First-principles data

- ZnGeO$_3$ in R32: SevenNet-l3i5 (machine-learned potential) G$_{VRH}$ 59.69 GPa, Hill Young's modulus E$_H$ 161.3 GPa, c$_{11}$ 280.2 GPa, c$_{12}$ 172.9 GPa, c$_{13}$ 103.5 GPa, c$_{33}$ 306.3 GPa
- Na$_2$SO$_3$ in P2$_1$/c: SevenNet-0 (machine-learned potential) G$_{VRH}$ 13.57 GPa, Hill Young's modulus E$_H$ 35.54 GPa, ν (Hill average) 0.310, polycrystalline longitudinal sound velocity 4.378 km/s, transverse sound velocity v$_t$ of the polycrystalline aggregate 2.298 km/s, Debye characteristic temperature from elastic data 320.7 K
- MoPdS$_4$ in P2$_1$/c: SevenNet-0 (machine-learned potential) G$_{VRH}$ 18.34 GPa, Hill Young's modulus E$_H$ 51.54 GPa, ν (Hill average) 0.405, polycrystalline longitudinal sound velocity 4.650 km/s, transverse sound velocity v$_t$ of the polycrystalline aggregate 1.855 km/s, Debye characteristic temperature from elastic data 242.5 K
- Sn$_5$Si$_3$ in P$\bar{4}$m2: GFN1-xTB (tight binding) G$_{VRH}$ 20.37 GPa, Hill Young's modulus E$_H$ 55.23 GPa, c$_{11}$ 91.15 GPa, c$_{12}$ 47.71 GPa, c$_{13}$ 54.06 GPa, c$_{33}$ 81.01 GPa
- Ba$_2$ULi$_2$S$_5$ in C2/m: PET-OMat-S+D3(BJ) (machine-learned potential) G$_{VRH}$ 26.17 GPa, Hill Young's modulus E$_H$ 65.69 GPa, ν (Hill average) 0.255, polycrystalline longitudinal sound velocity 4.051 km/s, transverse sound velocity v$_t$ of the polycrystalline aggregate 2.323 km/s, Debye characteristic temperature from elastic data 268.2 K
- In$_5$GaN$_3$As$_3$ in Cm: MACE-MPA-0 (machine-learned potential) G$_{VRH}$ 23.51 GPa, Hill Young's modulus E$_H$ 63.80 GPa, ν (Hill average) 0.357, Vickers hardness (empirical model) 3.549 GPa, polycrystalline longitudinal sound velocity 4.203 km/s, transverse sound velocity v$_t$ of the polycrystalline aggregate 1.981 km/s
- ScMnC$_2$ in P4/nmm: HSE06 (remark: doubtful) G$_{VRH}$ 37.48 GPa, Hill Young's modulus E$_H$ 101.1 GPa, c$_{11}$ 213.2 GPa, c$_{12}$ 83.10 GPa, c$_{13}$ 16.15 GPa, c$_{33}$ 350.2 GPa
- Nb$_3$WCo$_2$Ge$_3$ in Amm2: SevenNet-l3i5 (machine-learned potential) G$_{VRH}$ 62.37 GPa, Hill Young's modulus E$_H$ 169.3 GPa, ν (Hill average) 0.357, polycrystalline longitudinal sound velocity 5.370 km/s, transverse sound velocity v$_t$ of the polycrystalline aggregate 2.529 km/s, Debye characteristic temperature from elastic data 342.8 K
- In$_3$P$_2$As in Immm: SevenNet-l3i5 (machine-learned potential) G$_{VRH}$ 25.59 GPa, Hill Young's modulus E$_H$ 68.33 GPa, ν (Hill average) 0.335, polycrystalline longitudinal sound velocity 4.146 km/s, transverse sound velocity v$_t$ of the polycrystalline aggregate 2.064 km/s, Debye characteristic temperature from elastic data 245.4 K
- Sn3S5Te in P31m: PET-MAD-S 1.6+D3(BJ) (machine-learned potential) G$_{VRH}$ 18.10 GPa, Hill Young's modulus E$_H$ 45.72 GPa, c$_{11}$ 111.3 GPa, c$_{12}$ 39.62 GPa, c$_{13}$ 11.31 GPa, c$_{33}$ 25.40 GPa
- Fe$_2$CrCSn in P4/mmm: r²SCAN (remark: doubtful) G$_{VRH}$ 54.44 GPa, Hill Young's modulus E$_H$ 144.0 GPa, c$_{11}$ 304.7 GPa, c$_{12}$ 98.35 GPa, c$_{13}$ 44.90 GPa, c$_{33}$ 248.6 GPa
- Ca$_2$Fe$_2$Ge$_2$C in C2/m: PET-OMat-S (machine-learned potential) G$_{VRH}$ 48.75 GPa, Hill Young's modulus E$_H$ 119.6 GPa, ν (Hill average) 0.227, polycrystalline longitudinal sound velocity 5.314 km/s, transverse sound velocity v$_t$ of the polycrystalline aggregate 3.157 km/s, Debye characteristic temperature from elastic data 405.3 K
- Ni$_5$Au$_3$ in Cmmm: SevenNet-0 (machine-learned potential) G$_{VRH}$ 35.62 GPa, Hill Young's modulus E$_H$ 100.1 GPa, ν (Hill average) 0.405, polycrystalline longitudinal sound velocity 4.054 km/s, transverse sound velocity v$_t$ of the polycrystalline aggregate 1.624 km/s, Debye characteristic temperature from elastic data 229.5 K
- SbAlAs$_2$ in P3m1: MACE-MPA-0 (machine-learned potential) (remark: doubtful: the cell is unstable against strain in DFT) G$_{VRH}$ 14.25 GPa, Hill Young's modulus E$_H$ 37.38 GPa, c$_{11}$ 81.75 GPa, c$_{12}$ 38.14 GPa, c$_{13}$ 14.18 GPa, c$_{33}$ 36.60 GPa
- Co2AgAl in P4/mmm: EAM (force field) G$_{VRH}$ 49.41 GPa, Hill Young's modulus E$_H$ 132.6 GPa, c$_{11}$ 177.3 GPa, c$_{12}$ 117.0 GPa, c$_{13}$ 121.7 GPa, c$_{33}$ 182.7 GPa
- NiCo$_2$ in Fd$\bar{3}$m: MACE-MPA-0 (machine-learned potential) G$_{VRH}$ 81.91 GPa, Hill Young's modulus E$_H$ 217.6 GPa, c$_{11}$ 295.8 GPa, c$_{12}$ 169.0 GPa, c$_{44}$ 97.24 GPa, ν (Hill average) 0.328
- Mg$_3$FeO$_4$ in Cmmm: PET-OMat-S (machine-learned potential) (remark: not the ground state) G$_{VRH}$ 85.35 GPa, Hill Young's modulus E$_H$ 213.2 GPa, highest Gamma-point phonon wavenumber of the calculated cell 546.1 cm-1, ν (Hill average) 0.249, polycrystalline longitudinal sound velocity 7.942 km/s, transverse sound velocity v$_t$ of the polycrystalline aggregate 4.591 km/s
- In$_4$GaSb$_2$As$_3$ in Cm: PET-OMAD-S (machine-learned potential) G$_{VRH}$ 23.64 GPa, Hill Young's modulus E$_H$ 61.09 GPa, ν (Hill average) 0.292, Vickers hardness (empirical model) 3.570 GPa, polycrystalline longitudinal sound velocity 3.784 km/s, transverse sound velocity v$_t$ of the polycrystalline aggregate 2.051 km/s
- ScAgCd$_2$ in Fm$\bar{3}$m: SevenNet-l3i5 (machine-learned potential) G$_{VRH}$ 10.88 GPa, Hill Young's modulus E$_H$ 31.00 GPa, c$_{11}$ 71.02 GPa, c$_{12}$ 67.75 GPa, c$_{44}$ 28.90 GPa, ν (Hill average) 0.425
- Pt$_3$Ag$_5$ in Cmmm: PET-MAD-S 1.6 (machine-learned potential) G$_{VRH}$ 37.16 GPa, Hill Young's modulus E$_H$ 101.9 GPa, energy relative to the R$\bar{3}$m phase 26.08 meV/atom, ν (Hill average) 0.371, polycrystalline longitudinal sound velocity 3.573 km/s, transverse sound velocity v$_t$ of the polycrystalline aggregate 1.617 km/s
- tetragonal Sr2CaPBi in P4/mmm: PET-OMAD-S (machine-learned potential) G$_{VRH}$ 23.91 GPa, Hill Young's modulus E$_H$ 58.49 GPa, c$_{11}$ 89.57 GPa, c$_{12}$ 5.03 GPa, c$_{13}$ 9.21 GPa, c$_{33}$ 90.64 GPa
- AlSe in P6$_3$mc: rVV10 G$_{VRH}$ 17.14 GPa, Hill Young's modulus E$_H$ 43.47 GPa, c$_{11}$ 88.96 GPa, c$_{12}$ 25.15 GPa, c$_{13}$ 11.07 GPa
- V2Ta4C3N3 in P3m1: PET-OMat-S (machine-learned potential) G$_{VRH}$ 176.3 GPa, Hill Young's modulus E$_H$ 445.7 GPa, c$_{11}$ 562.9 GPa, c$_{12}$ 180.0 GPa, c$_{13}$ 161.8 GPa, c$_{33}$ 711.9 GPa
- MgHfTiAg in P4mm: PET-MAD-S 1.6 (machine-learned potential) G$_{VRH}$ 36.73 GPa, Hill Young's modulus E$_H$ 95.13 GPa, c$_{11}$ 142.8 GPa, c$_{12}$ 22.39 GPa, c$_{13}$ 68.27 GPa, c$_{33}$ 92.69 GPa